Calculated properties

| formula | symmetry | functional | energy of formation [eV per atom] |
|---|---|---|---|
| SnGeTe2 | R-3m, no. 166 | DFT-r2SCAN | -0.1 |